r²SCAN+U gives rhombohedral MgMn<sub>4</sub>O<sub>8</sub> (R-3m) an electric field gradient (EFG) V<sub>zz</sub> at magnesium nuclei of 0.72 ×10²¹ V/m², a magnesium electric field gradient (EFG) asymmetry parameter of 0.00, an absolute value of the nuclear quadrupole coupling constant of magnesium of 3.49 MHz and a highest Mg NQR frequency of 1.05 MHz.
r²SCAN predicts that monoclinic As<sub>3</sub>C<sub>3</sub>Nb<sub>4</sub>Zr<sub>2</sub> (C2/c) has an electric field gradient (EFG) V<sub>zz</sub> at zirconium nuclei of -2.40 ×10²¹ V/m², a zirconium electric field gradient (EFG) asymmetry parameter of 0.31, an absolute value of the nuclear quadrupole coupling constant of zirconium of 10.2 MHz and a highest Zr NQR frequency of 3.01 MHz.
r²SCAN+U+rVV10 predicts that triclinic Cl<sub>5</sub>FeTl (P-1) has an electric field gradient (EFG) V<sub>zz</sub> at iron nuclei of -3.33 ×10²¹ V/m² and an iron electric field gradient (EFG) asymmetry parameter of 0.76.
r²SCAN+rVV10 predicts that triclinic C<sub>8</sub>H<sub>12</sub>NNaO<sub>10</sub> (P-1) has an electric field gradient (EFG) V<sub>zz</sub> at sodium nuclei of 0.95 ×10²¹ V/m², a sodium electric field gradient (EFG) asymmetry parameter of 0.10, an absolute value of the nuclear quadrupole coupling constant of sodium of 2.39 MHz, a highest Na NQR frequency of 1.20 MHz, an electric field gradient (EFG) V<sub>zz</sub> at nitrogen nuclei of -2.47 ×10²¹ V/m² and a nitrogen electric field gradient (EFG) asymmetry parameter of 0.26.
r²SCAN+rVV10 predicts that tetragonal FrTe<sub>4</sub>Y (P4/nbm) has an electric field gradient (EFG) V<sub>zz</sub> at francium nuclei of -16.6 ×10²¹ V/m², a francium electric field gradient (EFG) asymmetry parameter of 0.00, an electric field gradient (EFG) V<sub>zz</sub> at yttrium nuclei of 2.03 ×10²¹ V/m², an yttrium electric field gradient (EFG) asymmetry parameter of 0.00, an electric field gradient (EFG) V<sub>zz</sub> at tellurium nuclei of 71.9 ×10²¹ V/m² and a tellurium electric field gradient (EFG) asymmetry parameter of 0.19.
r²SCAN+rVV10 gives tetragonal AgCuI<sub>4</sub>Tl<sub>2</sub> (I-42m) an electric field gradient (EFG) V<sub>zz</sub> at thallium nuclei of -4.35 ×10²¹ V/m², a thallium electric field gradient (EFG) asymmetry parameter of 0.27, an electric field gradient (EFG) V<sub>zz</sub> at silver nuclei of -4.03 ×10²¹ V/m², a silver electric field gradient (EFG) asymmetry parameter of 0.00, an electric field gradient (EFG) V<sub>zz</sub> at copper nuclei of -0.87 ×10²¹ V/m² and a copper electric field gradient (EFG) asymmetry parameter of 0.00.
r²SCAN gives tetragonal SiSnTe<sub>2</sub>Zr<sub>2</sub> (P-4m2) an electric field gradient (EFG) V<sub>zz</sub> at zirconium nuclei of -3.25 ×10²¹ V/m², a zirconium electric field gradient (EFG) asymmetry parameter of 0.25, an absolute value of the nuclear quadrupole coupling constant of zirconium of 13.8 MHz, a highest Zr NQR frequency of 4.10 MHz, an electric field gradient (EFG) V<sub>zz</sub> at tin nuclei of -22.6 ×10²¹ V/m² and a tin electric field gradient (EFG) asymmetry parameter of 0.00.
r²SCAN predicts that Ti2Ni2Pd (P4/mbm) has an electric field gradient (EFG) V<sub>zz</sub> at titanium nuclei of -1.91 ×10²¹ V/m², a titanium electric field gradient (EFG) asymmetry parameter of 0.39, an absolute value of the nuclear quadrupole coupling constant of titanium of 11.4 MHz, a highest Ti NQR frequency of 2.40 MHz, an electric field gradient (EFG) V<sub>zz</sub> at nickel nuclei of 7.04 ×10²¹ V/m² and a nickel electric field gradient (EFG) asymmetry parameter of 0.14.
r²SCAN gives monoclinic CrFeSi<sub>2</sub> (P2<sub>1</sub>) an electric field gradient (EFG) V<sub>zz</sub> at chromium nuclei of 2.01 ×10²¹ V/m², a chromium electric field gradient (EFG) asymmetry parameter of 0.88, an absolute value of the nuclear quadrupole coupling constant of chromium of 7.28 MHz, a highest Cr NQR frequency of 4.08 MHz, an electric field gradient (EFG) V<sub>zz</sub> at iron nuclei of 1.84 ×10²¹ V/m² and an iron electric field gradient (EFG) asymmetry parameter of 0.13.
r²SCAN predicts that tetragonal CuIn<sub>6</sub>La (P4/mmm) has an electric field gradient (EFG) V<sub>zz</sub> at lanthanum nuclei of 3.16 ×10²¹ V/m², a lanthanum electric field gradient (EFG) asymmetry parameter of 0.00, an absolute value of the nuclear quadrupole coupling constant of lanthanum of 15.7 MHz, a highest La NQR frequency of 3.37 MHz, an electric field gradient (EFG) V<sub>zz</sub> at copper nuclei of 0.87 ×10²¹ V/m² and a copper electric field gradient (EFG) asymmetry parameter of 0.00.
r²SCAN predicts that monoclinic S<sub>2</sub>TeTi<sub>2</sub> (P2<sub>1</sub>/m) has an electric field gradient (EFG) V<sub>zz</sub> at tellurium nuclei of -8.16 ×10²¹ V/m² and a tellurium electric field gradient (EFG) asymmetry parameter of 1.
r²SCAN gives orthorhombic InMg<sub>5</sub>Sn<sub>2</sub> (Immm) an electric field gradient (EFG) V<sub>zz</sub> at indium nuclei of -10.3 ×10²¹ V/m², an indium electric field gradient (EFG) asymmetry parameter of 0.93, an absolute value of the nuclear quadrupole coupling constant of indium of 192 MHz, a highest In NQR frequency of 29.6 MHz, an electric field gradient (EFG) V<sub>zz</sub> at tin nuclei of 17.1 ×10²¹ V/m² and a tin electric field gradient (EFG) asymmetry parameter of 0.82.
r²SCAN predicts that tetragonal AgCLa<sub>2</sub>Rh (P4/mmm) has an electric field gradient (EFG) V<sub>zz</sub> at lanthanum nuclei of -27.5 ×10²¹ V/m², a lanthanum electric field gradient (EFG) asymmetry parameter of 0.28, an absolute value of the nuclear quadrupole coupling constant of lanthanum of 137 MHz, a highest La NQR frequency of 29.1 MHz, an electric field gradient (EFG) V<sub>zz</sub> at rhodium nuclei of -20.7 ×10²¹ V/m² and a rhodium electric field gradient (EFG) asymmetry parameter of 0.00.
r²SCAN gives tetragonal Ca<sub>2</sub>Pd<sub>3</sub>RhSb<sub>4</sub> (P-4m2) an electric field gradient (EFG) V<sub>zz</sub> at calcium nuclei of 0.40 ×10²¹ V/m², a calcium electric field gradient (EFG) asymmetry parameter of 0.81, an absolute value of the nuclear quadrupole coupling constant of calcium of 0.390 MHz, a highest Ca NQR frequency of 0.078 MHz, an electric field gradient (EFG) V<sub>zz</sub> at rhodium nuclei of -0.44 ×10²¹ V/m² and a rhodium electric field gradient (EFG) asymmetry parameter of 0.00.
r²SCAN+U gives PbVF6 (P-1) an electric field gradient (EFG) V<sub>zz</sub> at lead nuclei of 8.49 ×10²¹ V/m², a lead electric field gradient (EFG) asymmetry parameter of 0.98, an electric field gradient (EFG) V<sub>zz</sub> at vanadium nuclei of 10.4 ×10²¹ V/m², a vanadium electric field gradient (EFG) asymmetry parameter of 0.29, an absolute value of the nuclear quadrupole coupling constant of vanadium of 13.0 MHz and a highest V NQR frequency of 2.77 MHz.
r²SCAN gives tetragonal GaRhSc<sub>2</sub> (P4/mmm) an electric field gradient (EFG) V<sub>zz</sub> at scandium nuclei of -0.16 ×10²¹ V/m², a scandium electric field gradient (EFG) asymmetry parameter of 0.00, an absolute value of the nuclear quadrupole coupling constant of scandium of 0.833 MHz, a highest Sc NQR frequency of 0.179 MHz, an electric field gradient (EFG) V<sub>zz</sub> at rhodium nuclei of -2.03 ×10²¹ V/m² and a rhodium electric field gradient (EFG) asymmetry parameter of 0.00.
r²SCAN gives SrMn3Ge2 (P63/mmc) an electric field gradient (EFG) V<sub>zz</sub> at strontium nuclei of -2.71 ×10²¹ V/m², a strontium electric field gradient (EFG) asymmetry parameter of 0.00, an absolute value of the nuclear quadrupole coupling constant of strontium of 20.0 MHz, a highest Sr NQR frequency of 3.33 MHz, an electric field gradient (EFG) V<sub>zz</sub> at germanium nuclei of 3.24 ×10²¹ V/m² and a germanium electric field gradient (EFG) asymmetry parameter of 0.00.
r²SCAN gives trigonal PS<sub>2</sub>Sc<sub>3</sub> (P-3m1) an electric field gradient (EFG) V<sub>zz</sub> at phosphorus nuclei of 0.35 ×10²¹ V/m², a phosphorus electric field gradient (EFG) asymmetry parameter of 0.00, an electric field gradient (EFG) V<sub>zz</sub> at sulfur nuclei of -0.34 ×10²¹ V/m², a sulfur electric field gradient (EFG) asymmetry parameter of 0.00, an absolute value of the nuclear quadrupole coupling constant of sulfur of 0.564 MHz and a highest S NQR frequency of 0.282 MHz.
r²SCAN predicts that tetragonal GeIr<sub>4</sub>La<sub>2</sub>Sb<sub>3</sub> (P-4m2) has an electric field gradient (EFG) V<sub>zz</sub> at lanthanum nuclei of 3.17 ×10²¹ V/m², a lanthanum electric field gradient (EFG) asymmetry parameter of 0.40, an absolute value of the nuclear quadrupole coupling constant of lanthanum of 15.8 MHz, a highest La NQR frequency of 3.33 MHz, an electric field gradient (EFG) V<sub>zz</sub> at germanium nuclei of -5.98 ×10²¹ V/m² and a germanium electric field gradient (EFG) asymmetry parameter of 0.00.
r²SCAN predicts that trigonal Eu<sub>3</sub>N<sub>8</sub>O<sub>6</sub>P<sub>6</sub> (P-3) has an electric field gradient (EFG) V<sub>zz</sub> at phosphorus nuclei of 4.47 ×10²¹ V/m², a phosphorus electric field gradient (EFG) asymmetry parameter of 0.18, an electric field gradient (EFG) V<sub>zz</sub> at oxygen nuclei of 8.14 ×10²¹ V/m², an oxygen electric field gradient (EFG) asymmetry parameter of 0.13, an absolute value of the nuclear quadrupole coupling constant of oxygen of 5.04 MHz and a highest O NQR frequency of 1.51 MHz.
r²SCAN gives tetragonal CuLaY<sub>2</sub> (P4mm) an electric field gradient (EFG) V<sub>zz</sub> at lanthanum nuclei of -8.40 ×10²¹ V/m², a lanthanum electric field gradient (EFG) asymmetry parameter of 0.00, an absolute value of the nuclear quadrupole coupling constant of lanthanum of 41.8 MHz, a highest La NQR frequency of 8.96 MHz, an electric field gradient (EFG) V<sub>zz</sub> at copper nuclei of -1.18 ×10²¹ V/m² and a copper electric field gradient (EFG) asymmetry parameter of 0.00.
r²SCAN gives Y3NiPd2In3 (P-62m) an electric field gradient (EFG) V<sub>zz</sub> at palladium nuclei of 14.0 ×10²¹ V/m², a palladium electric field gradient (EFG) asymmetry parameter of 0.00, an absolute value of the nuclear quadrupole coupling constant of palladium of 223 MHz, a highest Pd NQR frequency of 66.9 MHz, an electric field gradient (EFG) V<sub>zz</sub> at indium nuclei of -3.18 ×10²¹ V/m² and an indium electric field gradient (EFG) asymmetry parameter of 0.45.
r²SCAN predicts that Sr2Mg2Zn15 (R-3m) has an electric field gradient (EFG) V<sub>zz</sub> at strontium nuclei of 0.59 ×10²¹ V/m², a strontium electric field gradient (EFG) asymmetry parameter of 0.00, an absolute value of the nuclear quadrupole coupling constant of strontium of 4.33 MHz, a highest Sr NQR frequency of 0.722 MHz, an electric field gradient (EFG) V<sub>zz</sub> at magnesium nuclei of 0.54 ×10²¹ V/m² and a magnesium electric field gradient (EFG) asymmetry parameter of 0.00.
r²SCAN gives AgMg(SeO3)2 (C2/m) an electric field gradient (EFG) V<sub>zz</sub> at silver nuclei of 5.08 ×10²¹ V/m², a silver electric field gradient (EFG) asymmetry parameter of 0.66, an electric field gradient (EFG) V<sub>zz</sub> at magnesium nuclei of -1.68 ×10²¹ V/m², a magnesium electric field gradient (EFG) asymmetry parameter of 0.22, an absolute value of the nuclear quadrupole coupling constant of magnesium of 8.10 MHz and a highest Mg NQR frequency of 2.41 MHz.